crystal & symmetry & case & theory & remark & result \\
\hline
PtS2 monolayer on a polar CuGaP2Se6 monolayer & - & PtS2(√3×√3)/polar layer(1×1), interlayer twist 30°, polar layer strained to commensurability, its Cu side at the interface, its dipole toward the interface & optB86b-vdW & not checked against measurements; the polarity is only the starting one, as the polar layer doesn't keep both & VBM relative to the vacuum level above -5.469 eV; conduction band edge with respect to the vacuum level above the slab -4.802 eV \\
beta-Si3N4 & P63/m & Ti on Si's site next to interstitial H, net spin 0 μB at charge +1 and 1 μB at charge 0, in a metastable form at charge 0 & r2SCAN & - & offset ΔQ of the potential energy curve minima for charge states +1 and 0 1.15 amu^½ Å; maximum atomic displacement between charge states +1 and 0 0.12 Å \\
LiF (100) surface & - & ligand transfer F* + SiCl(CH3)3 → Cl* + SiF(CH3)3, which hands Cl to a top Li atom (originally bonded to 5 F), periodic surface cell, 1.18 nm² in area & ωB97M-V//r2SCAN+rVV10 & not checked against measurements; the product has a lower form & reaction energy from the separated reactants to the separated products 1.53 eV; energy change on desorption of the gaseous product 1.10 eV \\
α-Ge & - & Au at a substitutional site, at the measured lattice, charge -2, spin 1/2, about Cs symmetry, nucleus: Ge with 4 Ge at 2.45 to 2.46 Å, 4.05 Å from the atom with the most spin, mean of 2 alike & r2SCAN on HSE06 geometries & sensitive to the k-mesh & net spin within the atom's Voronoi cell 0.032 electrons \\
hydroxylated monoclinic HfO2(001), with 7.6 bridging OH per nm² & - & ordered monolayer of the silanetriol C12H28O3Si (O-H* + R-Si(OH)3 → O-Si(OH)2R* + H2O, R = dodecyl), 3.79 molecules per nm², 1 per cell & rev-vdW-DF2 & this kind of calculation missed its lab check; the silanes aren't cross-linked & SAM thickness (uncoated surface's top atom to molecules' top atom, H atoms excluded) 12.0 Å \\
a-Ga-Zn-O (cation ratio Ga:Zn = 2:1) & - & Ga atom (neighbours O at 1.82, 1.85 and 1.88 Å; nearest metal Ga at 2.91 Å; 1.63 Å from the defect) with the most spin in its sphere at an O vacancy (charge +1; the missing O was bonded to 3 Ga; nearest metals Ga at 1.6 Å, Ga at 2.1 Å, Ga at 2.2 Å, Ga at 3.1 Å and Zn at 3.3 Å) & LAK on r2SCAN geometries & not checked against measurements; a learned potential made the glass; the isotropic part lacks core polarization; this form is never the stable one in HSE06 & isotropic average Tr(A)/3 of the ⁶⁹Ga hyperfine tensor 2233 MHz; principal hyperfine parameter Aii(⁶⁹Ga), smallest by absolute value 2152 MHz; principal value of A(⁶⁹Ga) with the second-largest magnitude 2153 MHz; largest-magnitude principal component of the gallium-69 hyperfine interaction 2395 MHz \\
Rh(EtCp)(cod) adsorbed on Rh(211) precovered with 7.3 CO per nm² & - & 1.78 nm² cell, cod: 1,5-cyclooctadiene & rev-vdW-DF2 & this method missed its lab check on clean surfaces; an adsorbate's ring lies on the surface, and has nearly left its metal; an adsorbed state may be short-lived & change in adsorption energy relative to the clean surface (positive = weaker binding) 1.19 eV \\
O interstitial near the amorphous Al2O3/amorphous InGaZnO4 interface & - & depth of 5.0 Å in amorphous Al2O3 from interface 2, 1 O neighbor(s) in charge state +2, 3 Al neighbor(s) in charge state -2 & HSE06 & one site in one model; its depth differs with its charge; this method missed its lab check & A_iso(17O) of the atom with the highest spin population, q = +2 -39.4 MHz \\
amorphous GaF3 & - & reaction Ga* + 3 F* + 2 NH3(g) → Ga vacancy + GaF3(NH3)2(g) at a top Ga atom (originally bonded to 5 F), periodic surface cell, 1.39 nm² in area & ωB97M-V//r2SCAN+rVV10 & not checked against measurements; one site of one small amorphous model & overall reaction energy per atom removed 0.37 eV \\
gaseous Ru(CO)4(PF3) & - & name: tetracarbonyl(trifluorophosphine)ruthenium & binary-encounter-Bethe (BEB) theory on G0W0 levels//ωB97X-D3(BJ) & not checked against measurements & electron-impact ionisation rate coefficient for Maxwellian electrons at kT = 2 eV 5.5e-16 m³/s; electron-impact ionisation rate coefficient for Maxwellian electrons at kT = 3 eV 3.8e-15 m³/s; electron-impact ionisation rate coefficient for Maxwellian electrons at kT = 5 eV 2.4e-14 m³/s; electron-impact ionisation rate coefficient for Maxwellian electrons at kT = 10 eV 1.3e-13 m³/s \\
H/Si(111) at 1 ML coverage (one H atop each surface Si) & - & band of the bend of SiH bonded to three Si (8 modes per cell) at the reacting site after the step Si-H* + SiMe3(NMe2) → Si-SiMe3* + HNMe2, computational cell 1.2 nm² in area & PBEsol & the product may have lower forms & intensity-weighted ⟨ν̃_harm⟩ 599 cm-1 \\
amorphous Ta2O5 with a surface OH density of 4.7 nm⁻² & - & surface O atom (bonded to 2 H and Ta; donating an H bond to O; 2.3 Å below the adsorbate-free surface's top heavy atom) beside the adsorbed product of the step O-Zr(C5H5)(NMe2)2* + H2O → O-Zr(C5H5)(NMe2)(OH)* + HNMe2 (earlier: ZrCp(NMe2)3 binds at O-H and loses NMe2 as HNMe2), adsorption density 0.79 nm⁻² & r2SCAN on r2SCAN+rVV10 geometries & one small patch, and a learned potential made the glass; the surface is metastable, as it has a lower form; the product may have lower forms & Bader effective charge of oxygen in the ground state -1.29 e; Bader atomic charge q(O) in the core-hole final state, hole charge counted -0.83 e \\
a shorted capacitor of tetragonal (P4mm) PbZr0.5Ti0.5O3 (001) between Ru(0001) electrodes & - & 11 cation planes thick, ending in PbO, ordered alloy, hcp Ru strained to fit the film, single domain & HSE06 band edges on the r2SCAN+rVV10 line-up & this method missed its lab check; an interface reacted & electron injection barrier at the electrode from which the polarization points away 1.05 eV; EC − EF at the interface that the polarisation points towards 1.71 eV; Φp (P pointing away from the interface) 2.47 eV; depth of the valence-band maximum below the electrode Fermi level (P toward the interface) 1.81 eV \\
a-In-Zn-O (cation ratio In:Zn = 1:3) & - & O atom (of a hydroxyl; neighbours Zn at 2.04 Å (which has 4 O), Zn at 2.07 Å (4 O), In at 2.31 Å (6 O); H at 1.005 Å; 1.01 Å from the defect) at interstitial H (charge +1; as a hydroxyl; nearest metals Zn at 2.2 Å, Zn at 2.5 Å, In at 2.7 Å, In at 2.8 Å and Zn at 2.8 Å) & r2SCAN & such values missed their lab check; a learned potential made the glass; the sign means little, as η is near 1 & NQCC C_Q for ¹⁷O -3.41 MHz; EFG tensor asymmetry 0.92 \\
4H-SiC & P63mc & F on C's site next to Ge on Si's site, in its lowest form at each charge & DD-r2SCAN & not checked against measurements & defect relaxation volume in charge state +1 at EF = E_VBM 6.6 Å³; relaxation volume in charge state +1 with the Fermi level at the conduction band minimum 7.1 Å³; linear strain dependence of the formation energy under in-plane biaxial tension on (001), defect charge +1, Fermi level pinned at the valence band edge -153 meV/%; lowest slope of formation energy vs. tensile strain among defect orientations, uniaxial stress along [100], charge +1, Fermi level at the valence band maximum -127 meV/%; max. dE_f/dε over orientations (uniaxial stress ∥ [100], tensile ε > 0, q = +1, EF = E_VBM) 67 meV/% \\
(101)-oriented α-cristobalite SiO2 with a single-silanol surface concentration of 4.9 × 10¹⁴ cm⁻² & - & C atom (in C6H16HfN2O; bonded to 3 H and N; one of 2 alike) of the adsorbed product of the step O-Hf(NEtMe)3* + O → O-HfO(NEtMe)2* + NEtMe (earlier: Hf(NEtMe)4 binds at O-H and loses NEtMe as HNEtMe), adsorption density 0.61 nm⁻² & HSE06 ΔSCF on r2SCAN+rVV10 geometries & its lab check passed, but had no case like this; the product may have lower forms & C 1s binding energy (referenced to the vacuum level of the adsorbate-free surface, calibrated to one measured line) 291.25 eV \\
a-In-Ga-O (cation ratio In:Ga = 2:1) & - & In atom (bonded to 6 O at 2.10 to 2.35 Å), sample 7, generated by quenching, no defect introduced & r2SCAN with semicore states & such values missed their lab check, which had only other elements; a learned potential made the glass & ¹¹⁵In quadrupolar coupling constant C_Q -239 MHz \\
Ru & P63/mmc & Cl-H pair (Cl off-centre on a vacant Ru site and interstitial H), 96-site supercell, 4.85 Å apart, sharing no host neighbours, Cl beside 3 Ru, H beside 6 Ru & r2SCAN & - & change in relaxation volume upon pair formation -0.2 Å³; maximum displacement d_max of the host atoms 0.08 Å; Bader charge on Cl -0.47 e; shortest chlorine-ruthenium distance 2.30 Å; off-centre shift of chlorine relative to its lattice site 0.55 Å; Bader charge on H -0.19 e \\
metathesis reaction GaF3 + SiH2I2 → GaF2I + SiH2FI in the gas phase & - & - & CCSD(T)//ωB97X-D3(BJ) & not checked against measurements; its basis overbinds saddles with such heavy atoms, so the barrier is probably too low & Δ‡H at 298 K (singlet PES, referenced to separated reactants) -40.2 kJ mol⁻¹ \\
bare Al(111) surface & - & surface Al atom (bonded to 8 Al, and to O of the adsorbate; 0.3 Å above the adsorbate-free surface's top heavy atom; one of 2 alike) beside the adsorbed product of the step Cu(acac)2 → Cu(acac)* + acac*, adsorption density 0.91 nm⁻² & PBEsol ΔSCF on r2SCAN+rVV10 geometries & its lab check passed, but had no case like this; the product may have lower forms & Al 2p3/2 core-level binding energy relative to EF (calibrated against one experimental peak) 73.13 eV; Al 2p3/2 binding energy shift relative to the substrate peak 0.49 eV \\
amorphous indium gallium zinc oxide with an atomic ratio of In:Ga:Zn = 2:1:3 & - & O atom (bonded to 2 In and 1 Zn at 1.97 to 2.18 Å), sample 5, generated by quenching, no defect introduced & LAK on r2SCAN geometries & such values missed their lab check; a learned potential made the glass & NQCC C_Q for ¹⁷O 3.17 MHz \\
a-In-Ga-O (cation ratio In:Ga = 3:1) & - & O atom (bonded to 3 In and 1 Ga; 3.28 Å from the defect) at an O vacancy (charge 0; the missing O was bonded to 2 In and 1 Ga; nearest metals In at 1.9 Å, In at 2.1 Å, Ga at 2.1 Å, In at 3.4 Å and In at 3.5 Å) & r2SCAN & such values missed their lab check; a learned potential made the glass; it may ionize in a larger cell & NQCC C_Q for ¹⁷O -2.95 MHz; EFG tensor asymmetry 0.60 \\
rutile TiO2 supercell (16 formula units) with 2 In and 1 W substituting for Ti atoms & - & lowest in energy of the configurations sampled, zero-stress P1 structure, undistorted rutile axes a ≤ b, monodomain at 0 K with strain held fixed & PBEsol & the same calculation in r2SCAN+rVV10 missed its lab check; the rutile cell can't hold a distortion that may lower it; the cell is polar, so this may be a frozen ferroelectric's response; undoped rutile TiO2 comes out much too soft & lowest eigenvalue of ε(0) 57.1; intermediate principal component of the diagonalized static dielectric tensor 143; largest principal component of the total (electronic + ionic) static dielectric tensor 256 \\
clean MgO(100) & - & surface Mg atom (bonded to 5 O, and to F of the adsorbate; 0.1 Å above the adsorbate-free surface's top heavy atom; one of 4 alike) beside the adsorbed product of the step WF6 → WF5* + F*, adsorption density 0.71 nm⁻² & HSE06 ΔSCF on r2SCAN+rVV10 geometries & its lab check passed, but had no case like this; the product may have lower forms & Mg 2p3/2 binding energy shift relative to the substrate peak 0.73 eV \\